{"formula": "NiPt", "sg": "I41/amd", "case": "(001) surface, 9.5 Å film", "xc": "DFT (r2SCAN)", "net magnetization [μB/atom]": 0.7}
{"formula": "In3 Pt2", "sg": "No. 164", "case": "point defect Ir_In (6-fold site), 1-in-18 replacement", "xc": "DFT (LDA)", "D(E) averaged from about 0.4 eV below to about 0.4 eV above EF [states/eV per atom]": 0.358}